Calculated properties

beta-Si3N4 (space group P63/m), Sb on Si's site, charge +1; DFT-PBEsol (remark: its small supercell probably lowers the symmetry); separation between the antimony atom and each of its 3 nearest nitrogen atoms 1.94 Å; radial force constant k_r between Sb and each of its 3 nearest N neighbours 20.6 eV/Å²; interatomic distance r(Sb–N) to the 4th closest N atom 1.96 Å; bond-stretching force constant k between Sb and its 4th closest N atom 18.8 eV/Å²